cubic ZrNi$_{4}$Ga (F-43m, cubic) was studied in optB88-vdW, where its DOS near E$_{F}$ (about ±0.4 eV) equals 0.824 states/eV per atom. Within PBEsol, the Cd$_{Zn}$ defect in tetragonal TiPd$_{2}$Zn (I4/mmm, tetragonal) (20% Cd-doped) (remark: doubtful: the average over energy may be far from the value at the Fermi level itself, and can even change the other way) is found to have a DOS near E$_{F}$ (about ±0.4 eV) of 0.724 states/eV per atom. A neutral Te-on-Pd antisite (12-fold site) in a sheet of Pd5SnTe2 (32-atom cell) was studied in PBEsol, where its DOS near E$_{F}$ (about ±0.4 eV) equals 0.580 states/eV per atom. C substituting for N (site 4 of 4) in ZrTi2N3 (P-3m1) (1 in 24) was studied in PBEsol, where its DOS near E$_{F}$ (about ±0.4 eV) equals 0.371 states/eV per atom. Within PBEsol, the Br$_{S}$ defect (next to 1 Cu and 3 Ti) in rhombohedral Cu$_{2}$CoTi$_{3}$S$_{8}$ (R-3m, rhombohedral) (1-in-16 replacement) is found to have a DOS near E$_{F}$ (about ±0.4 eV) of 0.419 states/eV per atom, a spin polarisation near the Fermi level of 4.13 %, a net μ$_{spin}$ per cell of 2.079 Bohr magnetons and a highest spin moment of any atom of 1.464 Bohr magnetons. The Tl$_{In}$ defect in tetragonal ordered HfIrCoIn$_{0.5}$Ga$_{0.5}$ (P-4m2, tetragonal) (1-in-4 replacement) was studied in r2SCAN+rVV10, where its DOS near E$_{F}$ (about ±0.4 eV) equals 0.307 states/eV per atom, its spin polarisation near the Fermi level equals 67.71 %, its net μ$_{spin}$ per cell equals 8.234 Bohr magnetons and its highest spin moment of any atom equals 1.337 Bohr magnetons. tetragonal MgHfBi (I4/mmm, tetragonal) was studied in r2SCAN, where its DOS near E$_{F}$ (about ±0.4 eV) equals 0.413 states/eV per atom. Within r2SCAN+rVV10, orthorhombic URuB$_{4}$ (Cmmm, orthorhombic) is found to have a DOS near E$_{F}$ (about ±0.4 eV) of 0.817 states/eV per atom. Within PBEsol, the neutral Au$_{Nb}$ defect in hexagonal NbAuAl (P-6m2, hexagonal) (supercell of 36 atoms) is found to have a DOS near E$_{F}$ (about ±0.4 eV) of 0.599 states/eV per atom. trigonal InAuCuBi (P3m1, trigonal) was studied in r2SCAN+SOC, where its DOS near E$_{F}$ (about ±0.4 eV) equals 0.344 states/eV per atom. Within r2SCAN+SOC, the Sb$_{Ge}$ defect (site 3 of 3) in orthorhombic La$_{2}$Pt$_{3}$AgGe$_{4}$ (C222, orthorhombic) (1-in-12 replacement) is found to have a DOS near E$_{F}$ (about ±0.4 eV) of 0.402 states/eV per atom. The S$_{P}$ defect in tetragonal Ni$_{8}$In$_{2}$P (P4/mmm, tetragonal) (1-in-4 replacement) was studied in r2SCAN, where its DOS near E$_{F}$ (about ±0.4 eV) equals 0.753 states/eV per atom. The neutral Ru$_{Si}$ defect in orthorhombic RuCo$_{3}$Si$_{8}$ (Fmmm, orthorhombic) (supercell of 24 atoms) was studied in BEEF-vdW, where its DOS near E$_{F}$ (about ±0.4 eV) equals 0.429 states/eV per atom. Within HSEsol, Ag substituting for Pd (13-fold site) in Pd3Ge (I4/mcm) (1 in 24) is found to have a DOS near E$_{F}$ (about ±0.4 eV) of 0.206 states/eV per atom. Sn substituting for Al (next to 3 Ag, 6 Al and 3 Cu) in Ag2CuAl4 (R3m) (1 in 16) was studied in SOGGA, where its DOS near E$_{F}$ (about ±0.4 eV) equals 0.342 states/eV per atom. Within r2SCAN+SOC, the Y$_{Au}$ defect in L12-ordered Au$_{3}$Cu (1-in-24 replacement) is found to have a DOS near E$_{F}$ (about ±0.4 eV) of 0.320 states/eV per atom.